DFT results

Task: estimate the MACE-MPA-0+D3(BJ) (machine-learned potential) result for orthorhombic SiS2 (+3.6% uniaxial deformation along [100], cell otherwise fixed).
Answer: energy difference ΔE with respect to the unstrained lattice 1.340 meV atom⁻¹ and uniaxial stress (tension positive) 0.447 GPa

Q: What does LDA give for SnGeSi4 (space group I-4m2) (+1.5% equibiaxial strain in (001))?
A: The energy difference ΔE with respect to the unstrained lattice is 4.409 meV atom⁻¹ and the average in-plane stress (tensile positive) is 2.120 GPa.

Task: estimate the SevenNet-0+D3(BJ) (machine-learned potential) result for ScAlN2 (space group R3m) (+1% uniaxial strain along [1-100]).
Answer: energy difference ΔE with respect to the unstrained lattice 0.747 meV atom⁻¹ and uniaxial stress (tension positive) 1.929 GPa

Task: estimate the MACE-MPA-0 (machine-learned potential) result for silver subfluoride (Ag2F) (space group P-3m1) (+2% uniaxial strain along [1-100], other dimensions held).
Answer: energy difference ΔE with respect to the unstrained lattice 1.707 meV atom⁻¹ and uniaxial stress (tension positive) 1.726 GPa

Q: What does PBE+D3 give for B3 AlP (-1.2% equibiaxial strain in (001))?
A: The energy difference ΔE with respect to the unstrained lattice is 2.461 meV atom⁻¹ and the average in-plane stress (tensile positive) is -1.617 GPa.

Q: What does PBEsol+D3(BJ) give for Li3Sb (space group Fm-3m) (-2.25% uniaxial strain along [111])?
A: The energy difference ΔE with respect to the unstrained lattice is 3.216 meV atom⁻¹ and the uniaxial stress (tension positive) is -2.927 GPa.

Q: What does PET-OMat-S (machine-learned potential) give for rock salt SrSe (space group Fm-3m) (-3% equibiaxial strain in (001))?
A: The energy difference ΔE with respect to the unstrained lattice is 19.83 meV atom⁻¹ and the average in-plane stress (tensile positive) is -3.722 GPa.

Task: estimate the PBEsol result for rock salt LiF (+2% equibiaxial strain in (111)).
Answer: energy difference ΔE with respect to the unstrained lattice 2.456 meV atom⁻¹ and average in-plane stress (tensile positive) 3.238 GPa

Q: What does rigid-ion Morse (force field) give for delafossite CuAlO2 (space group R-3m) (+0.5% equibiaxial strain in (0001))?
A: The energy difference ΔE with respect to the unstrained lattice is 0.584 meV atom⁻¹ and the average in-plane stress (tensile positive) is 1.890 GPa.

Q: What does PBEsol give for alpha-quartz SiO2 (space group P3121) (+3% biaxial strain in the (0001) plane)?
A: The energy difference ΔE with respect to the unstrained lattice is 4.056 meV atom⁻¹ and the average in-plane stress (tensile positive) is 1.954 GPa.

Task: estimate the PBE result for ordered Ge0.25Si0.75 (space group P3m1) (biaxially strained by -3% in the (0001) plane, cell otherwise fixed).
Answer: energy difference ΔE with respect to the unstrained lattice 27.52 meV atom⁻¹ and average in-plane stress (tensile positive) -7.332 GPa

Task: estimate the rev-vdW-DF2 result for Nowotny–Juza LiZnP (under uniaxial strain of -0.5% in the [001] direction).
Answer: energy difference ΔE with respect to the unstrained lattice 0.135 meV atom⁻¹ and uniaxial stress (tension positive) -0.551 GPa

Q: What does PET-MAD-S 1.6 (machine-learned potential) give for wurtzite ZnO (space group P63mc) (+1% equibiaxial strain in (0001))?
A: The energy difference ΔE with respect to the unstrained lattice is 1.628 meV atom⁻¹ and the average in-plane stress (tensile positive) is 2.195 GPa.

Task: estimate the PET-MAD-S 1.6+D3(BJ) (machine-learned potential) result for β-H2CdO2 (-0.8% equibiaxial strain in (0001)).
Answer: energy difference ΔE with respect to the unstrained lattice 0.610 meV atom⁻¹ and average in-plane stress (tensile positive) -1.266 GPa

Q: What does MEAM (force field) give for L12 PdCu3 (biaxially strained by +1.6% in the (001) plane, cell otherwise fixed)?
A: The energy difference ΔE with respect to the unstrained lattice is 6.120 meV atom⁻¹ and the average in-plane stress (tensile positive) is 4.882 GPa.

Q: What does MACE-MPA-0 (machine-learned potential) give for wurtzite SiC (-0.8% equibiaxial strain in (11-20))?
A: The energy difference ΔE with respect to the unstrained lattice is 2.270 meV atom⁻¹ and the average in-plane stress (tensile positive) is -4.342 GPa.

Q: What does PBEsol give for rorisite (CaFCl) (space group P4/nmm) (-3% biaxial strain in the (001) plane)?
A: The energy difference ΔE with respect to the unstrained lattice is 8.412 meV atom⁻¹ and the average in-plane stress (tensile positive) is -2.584 GPa.

Q: What does PBE give for HfSiC2 (space group P-4m2) (under uniaxial strain of -1% in the [100] direction)?
A: The energy difference ΔE with respect to the unstrained lattice is 1.247 meV atom⁻¹ and the uniaxial stress (tension positive) is -2.566 GPa.

Task: estimate the optB88-vdW result for BN (space group P-6m2) (-3% equibiaxial strain in (0001)).
Answer: energy difference ΔE with respect to the unstrained lattice 58.96 meV atom⁻¹ and average in-plane stress (tensile positive) -37.56 GPa

Task: estimate the PET-OMAD-S (machine-learned potential) result for rock salt TiC (+0.8% equibiaxial strain in (110)).
Answer: energy difference ΔE with respect to the unstrained lattice 2.009 meV atom⁻¹ and average in-plane stress (tensile positive) 4.030 GPa

Task: estimate the Tersoff (force field) result for SiGe (space group P-3m1) (+3.6% uniaxial strain along [0001], other dimensions held).
Answer: energy difference ΔE with respect to the unstrained lattice 14.30 meV atom⁻¹ and uniaxial stress (tension positive) 5.833 GPa

Task: estimate the PET-OMat-S (machine-learned potential) result for wurtzite InN (space group P63mc) (-1.6% biaxial strain in the (0001) plane).
Answer: energy difference ΔE with respect to the unstrained lattice 6.187 meV atom⁻¹ and average in-plane stress (tensile positive) -3.990 GPa

Task: estimate the PET-OMAD-S (machine-learned potential) result for fluorite-type PtGa2 (space group Fm-3m) (-1% equibiaxial strain in (110)).
Answer: energy difference ΔE with respect to the unstrained lattice 1.597 meV atom⁻¹ and average in-plane stress (tensile positive) -1.498 GPa

Task: estimate the PBE result for AlBP2 (space group P-4m2) (-1.5% equibiaxial strain in (110)).
Answer: energy difference ΔE with respect to the unstrained lattice 4.874 meV atom⁻¹ and average in-plane stress (tensile positive) -3.264 GPa

Task: estimate the AM05 result for InAlPAs (space group P3m1) (+1.5% biaxial strain in the (0001) plane, other dimensions held).
Answer: energy difference ΔE with respect to the unstrained lattice 5.315 meV atom⁻¹ and average in-plane stress (tensile positive) 2.323 GPa

Task: estimate the EAM (force field) result for hcp Mg (space group P63/mmc) (+1.5% equibiaxial strain in (0001)).
Answer: energy difference ΔE with respect to the unstrained lattice 2.187 meV atom⁻¹ and average in-plane stress (tensile positive) 0.968 GPa

Task: estimate the LAK result for GaBAs2 (space group R3m) (-1.5% equibiaxial strain in (0001)).
Answer: energy difference ΔE with respect to the unstrained lattice 5.668 meV atom⁻¹ and average in-plane stress (tensile positive) -3.297 GPa

Q: What does r²SCAN give for rock salt ScN (space group Fm-3m) (biaxially strained by -3.6% in the (001) plane, cell otherwise fixed)?
A: The energy difference ΔE with respect to the unstrained lattice is 55.36 meV atom⁻¹ and the average in-plane stress (tensile positive) is -23.97 GPa.

Task: estimate the PBE result for GaBAsSb (space group R3m) (+2.4% biaxial strain in the (0001) plane).
Answer: energy difference ΔE with respect to the unstrained lattice 12.62 meV atom⁻¹ and average in-plane stress (tensile positive) 3.919 GPa

Task: estimate the LDA result for AlBN2 (space group Cm) (-0.5% biaxial strain in the (001) plane).
Answer: energy difference ΔE with respect to the unstrained lattice 0.746 meV atom⁻¹ and average in-plane stress (tensile positive) -2.756 GPa

Q: What does r²SCAN give for Cs2TiCl6 (space group Fm-3m) (+1.6% biaxial strain in the (001) plane, other dimensions held)?
A: The energy difference ΔE with respect to the unstrained lattice is 0.493 meV atom⁻¹ and the average in-plane stress (tensile positive) is 0.415 GPa.

Task: estimate the MACE-MPA-0 (machine-learned potential) result for Ca3NSb (space group Pm-3m) (under uniaxial strain of +1.2% in the [001] direction).
Answer: energy difference ΔE with respect to the unstrained lattice 0.980 meV atom⁻¹ and uniaxial stress (tension positive) 1.123 GPa